hydroxylated (-111) face of monoclinic-phase ZrO2 bearing 4.5 bridging OH groups per square nanometer, surface Zr atom (bonded to 6 O, and to O of the adsorbate; 1.6 Å below the adsorbate-free surface's top heavy atom) beside intact adsorbed CO2, coverage 0.75 × 10¹⁴ cm⁻²
functional: r2SCAN+rVV10
remark: a bond of the surface opens
shortest Zr-O bond distance: 2.02 angstrom
Zr-O bond length (max): 2.33 angstrom
bond length between surface Zr and adsorbate O: 2.41 angstrom